{"formula": "W2SO5", "sg": "P4mm", "xc": "HSE06", "average volume per atom [Å3/atom]": 19.0}
{"formula": "SrSO2", "sg": "Aea2", "xc": "LAK", "average volume per atom [Å3/atom]": 16.6}